Computed values

We ran PBEsol on HSE06 geometries on the nitrogen–tin complex (N_O–Sn_Hf) in monoclinic hafnia (space group No. 14) (charge 0, spin 1/2, on the O site with 3 Hf at a mean 2.08 Å, about C1 symmetry, nucleus: Hf with 6 O at 2.03 to 2.23 Å and 1 N at 2.16 Å, 2.16 Å from the atom with the most spin) (remark: this charge is never the stable one) and found that its atomic spin population (Voronoi partitioning) is -0.002 electrons.
We ran DFT-PBEsol on the band of the symmetric Sn-N stretch of N bonded to two C and Sn (mixed with the skeletal bend at N bonded to two C and Sn; one mode per cell) at the reacting site after the step O-SiMe3* + Sn(NMe2)4 → O-Sn(NMe2)3* + SiMe3(NMe2) (earlier: SiMe3(NMe2) binds at O-H and loses NMe2 as HNMe2) on α-cristobalite SiO2(101) surface with 4.9 single silanol groups per nm² (1.6 nm² cell) (remark: such values missed their lab check in r2SCAN+rVV10; the product may have lower forms) and found that its band position (harmonic approximation) is 476 cm^-1.